Calculated properties

Task: estimate the r²SCAN+rVV10 result for a neutral Cu vacancy defect (next to 3 Ag and 9 Cu) in monoclinic Ag₂Cu₇ (C2/m, #12) (27-atom supercell).
Answer: mean density of states in a window of roughly ±0.4 eV centred on EF 0.286 states/eV per atom

Task: estimate the r²SCAN+rVV10 result for the (110) cubic LiNi₂Si surface (Fm-3m, #225) (film thickness 9.7 Å).
Answer: mean density of states in a window of roughly ±0.2 eV centred on EF 0.528 states/eV per atom